dimerized Si0.5Ge0.5(100)-(2×1) with all dimer atoms singly capped by hydrogen, etch step (*Ge)2(*SiH)Ge(OH) + H2O(g) + H2O(g) → (*Ge)(*SiH)Ge(OH)2 + *GeH + H2O(g) (H2O breaking the Ge-Ge back bond, with a second H2O as the proton's relay), lateral cell size: 1.22 nm² by r²SCAN+rVV10 (remark: one random arrangement of the alloy) => lower limit for the imaginary reaction-coordinate frequency of the activated complex 907 cm^-1
α-cristobalite SiO2(101) at a hydroxyl coverage of 4.9 nm⁻² (one OH per silanol Si), reaction O-GeF3* + H2O → O-GeF2(OH)* + HF (co-reactant's ligand exchange; following O-H* + GeF4 → O-GeF3* + HF; the grafted Ge is bonded to one O of the surface), computational cell spanning 1.63 nm^2 by r²SCAN+rVV10 => lower limit for the imaginary reaction-coordinate frequency of the activated complex 446 cm^-1
H-covered Si(110) with one adatom bound to each topmost Si, etch step (*Si)(*SiH)2Si• + XeF2(g) → (*Si)(*SiH)2SiF + XeF(g) (the dangling bond taking F from XeF2), lateral cell size: 1.25 nm² by r²SCAN+rVV10 (remark: so low a frequency is only rough) => lower limit for the imaginary reaction-coordinate frequency of the activated complex 119 cm^-1